Crystal, Space group, Case, Method, Remark, Result
ZnO, -, "Li on the Zn site neighboring Na on the Zn site, charge -1, spin 1/2, about C1 symmetry, nucleus: Zn with 4 O at 1.95 to 1.99 Å, 4.7 Å from the atom with the most spin", HSE, -, quadrupole coupling eQVzz/h of ⁶⁷Zn -5.74 MHz; field-gradient asymmetry η 0.50; net spin on the atom (in its Voronoi cell) 0.004 electrons; net p spin on the atom (in its PAW sphere) 0.002 electrons; net d spin on the atom (in its PAW sphere) 0.003 electrons
alpha-Al2O3, R-3c, "C on the O site neighboring Zn on the Al site, charge +2, spin 1/2, about C1 symmetry, nucleus: Zn with 3 O at 1.85 to 2.13 Å and 1 C at 2.11 Å, part of the defect, 2.11 Å from the atom with the most spin", r2SCAN on HSE06 geometries, -, quadrupole coupling eQVzz/h of ⁶⁷Zn -28.9 MHz; net spin on the atom (in its Voronoi cell) 0.046 electrons
bixbyite In2O3, Ia-3, "Sn on the In site neighboring Zn on the In site, charge +1, spin 1/2, on the In site with 6 O at a mean 2.19 Å and the In site with 6 O at a mean 2.19 Å, about C1 symmetry, nucleus: Zn with 4 O at 2.01 to 2.15 Å, part of the defect, 2.63 Å from the atom with the most spin", DD-PBE0 on HSE06 geometries, "a lower, rearranged state exists; the sign means little, as η is near 1", quadrupole coupling eQVzz/h of ⁶⁷Zn -9.78 MHz
ZnGaInO4, P2/m, "Mn on the Ga site, Ga and Zn ordered in rows, charge -1, spin 5/2, about Cs symmetry, nucleus: Zn with 4 O at 1.93 to 2.01 Å, 3.33 Å from the atom with the most spin, mean of 2 alike", PBEsol on HSE06 geometries, "the sign means little, as η is near 1", quadrupole coupling eQVzz/h of ⁶⁷Zn -8.10 MHz